PBEsol run on uncharged 180° domain wall in a CuInP2S6-type monolayer of CuScP2Se6, started between two rows of mobile ions, two walls per 2 cells (remark: not checked against measurements; the wall may be at a saddle, and functionals differ widely) finished: wall line energy γDW (negative values indicate a preference for stripes) = -9.48 meV/Å, polar displacement ratio u_max/u0 (peak between walls over uniform layer) = 1.1
HISS run on α-aluminum oxide in R-3c, rhombohedral, Ta_i center, total magnetization (μB): 2 for q = -1, 1 for q = -2, metastable minimum for q = -1 (remark: one charge is never the lowest (negative U); such values missed their lab check) finished: full width at half maximum of the emission band at 0 K for electron capture at charge -1 = 0.65 eV, emission FWHM at 0 K for hole capture in charge state -2 = 0.66 eV
r²SCAN+rVV10 run on Q³ α-cristobalite SiO2(101) surface (4.9 SiOH nm⁻²), band of the O-H stretch of weakly hydrogen-bonded OH bonded to Si (the lower in wavenumber of 2 such; one mode per cell) at the reacting site before the step O-HfCl3* + O → O-HfOCl2* + Cl (earlier: HfCl4 binds at O-H and loses Cl as HCl), cell area 1.6 nm² finished: mean internuclear distance r of the bonds taking part in the stretch = 0.968 angstrom, Cartesian force constant of the bonded pair projected onto the bond axis = 47.3 eV/Å², H···O hydrogen-bond length = 2.35 angstrom
optB88-vdW//rev-vdW-DF2 run on Ti(CH2)(CH3)(a) → Ti(CH3)(a) + CH2(a), Ti5Si3(0001), Si/Ti termination (remark: the same calculation in rev-vdW-DF2 missed its lab check; the program warned about an electronic state) finished: activation energy (Ea) relative to the adsorbed reactant state = 0.05 eV
transition-state theory with Eckart tunneling on ωB97M-V//ωB97X-D3(BJ) run on gas-phase reaction Hf(CH3)2Cp2 + SiCl(OSiH3)3 → Hf(CH3)2CpCl + Si(OSiH3)3(cyclo[CHCHCHCHCH]), second reactant: a molecular model of a chloride; surface modeled: silica (remark: not checked against measurements) finished: log10 of the per-collision reaction probability at 100 °C in the high-pressure limit = -28.8, log10 of the per-collision reaction probability at 200 °C in the high-pressure limit = -24.4, log10 of the per-collision reaction probability at 300 °C in the high-pressure limit = -21.5, log10 of the per-collision reaction probability at 400 °C in the high-pressure limit = -19.5
PBE0-D3(BJ) on r²SCAN+rVV10 geometries run on vitreous HfSiO4, reaction Si-O + NH3 → Si-NH2 + H-O of one molecule with one Si-O bond, at a representative 1.59 Å Si–O bond, attacked Si coordinated by 4 O, leaving O by 1 Si and 1 Hf, Si–O–Hf angle 157° (remark: barely checked against measurements; a learned potential made the glass; probably about 0.2 eV too low, to judge by coupled cluster on molecules; the search is unsure in glasses with a metal; the attacked bond doesn't fully break; a higher saddle may lie on the way) finished: reaction barrier measured from the free molecule and the empty glass = 1.55 eV
LDA run on polar orthorhombic (Pca21) Hf0.5Zr0.5O2 with Sr on 6.25% of the cation sites and Nb on 12.5% of the cation sites, stress-free, one quasi-random Hf13Zr13Nb4Sr2O64 cell, uniform polarization reversal through the tetragonal structure (remark: not checked against measurements; probably an upper bound) finished: ferroelectric switching energy barrier = 38.3 meV per formula unit
PBEsol on r²SCAN+rVV10 geometries run on 16-formula-unit anatase TiO2 cell containing 1 Bi_Ti and 1 F_O, space group P1, fully optimized lattice, most stable atomic arrangement found, axes referred to ideal anatase with a ≤ b (remark: not checked against measurements; functionals give different space groups) finished: mean O Born charge Z* parallel to a = -3.06 e, average O Born charge Z* parallel to b = -3.26 e, mean Z*cc(O) = -2.86 e, mean F Born charge Z* parallel to a = -3.79 e, average F Born charge Z* parallel to b = -0.90 e, mean Z*cc(F) = -0.95 e
LC-ωPBE-D3(BJ)/SMD//B3LYP-D4 run on oxidation of Si(SiH3)2F-SiH3 (a cluster analogue of silicon) at its Si-Si linkage by H2O2 plus HCl in aqueous media, 3 extra explicit H2O, preassociated etchant at 1 mol/L, concerted oxidation (remark: this method missed its lab check) finished: Gibbs free energy of association of the separated reactants into the reactant complex at 25 °C = 14.8 kJ/mol, TS free energy vs. isolated reactants (2 new Si-O bonds, Si-Si and O-O cleaved, 2 H transfers) at 25 °C = 121.6 kJ/mol, relative free energy of the product complex (PC) at 25 °C, with the sum of the isolated reactants set to zero = -498.0 kJ/mol
rev-vdW-DF2 run on CHCHCCCHCHCC* + O* -> CCHCCCHCHCC* + OH* on Rh (100) finished: dTS(C-H), breaking bond = 1.37 angstrom, H-O separation at the saddle point for the nascent bond = 1.27 angstrom, magnitude of the imaginary frequency at the transition state in the rigid-slab approximation = 1548 cm^-1, net charge on the adsorbate at the saddle point (Bader partitioning) = -1.50 e, zero-point energy contribution to the forward activation barrier = -0.11 eV
HSE06 on r²SCAN geometries run on GaN in P63mc, Fe on Ga's site at the perfect basal screw dislocation, Burgers vector 1/3⟨11-20⟩, line along ⟨11-20⟩, core structure: shuffle set, in the middle of a six-membered ring, one defect per 12.7 Å of line (remark: the same calculation in r2SCAN missed its lab check in Si) finished: binding energy to the dislocation in charge state 0 (positive = attractive) = 0.40 eV, binding energy to the dislocation in charge state +1 (positive = attractive) = 0.87 eV
r²SCAN ΔSCF on r²SCAN+rVV10 geometries run on pristine Pt(111), O atom (bonded to Mo, and to Pt of the surface) of intact adsorbed MoO2Cl2, surface coverage 0.94 nm⁻² (remark: its lab check passed, but had no case like this; partly dissociated, with a bond stretched by over 18%) finished: O 1s core-level binding energy relative to EF (calibrated against one experimental peak) = 529.77 eV